Simulation summary

4H-silicon carbide, vacancy-B pair (V_C–B_Si), at the hexagonal C site and the quasi-cubic Si site, total magnetic moment 0 μB (charge +1) and 1 μB (charge 0), metastable state of charge +1 | hybrid DFT (HSE06) | (1+/0) defect level above the top of the valence band: 2.11 eV | (1+/0) defect level below the bottom of the conduction band: 1.03 eV
m-hafnium oxide, Si on the Hf site, total magnetic moment 1 μB for q = -1 and 0 μB for q = -2 | DD-r2SCAN | (1-/2-) defect level above the top of the valence band: 5.67 eV | (1-/2-) defect level below the bottom of the conduction band: 0.91 eV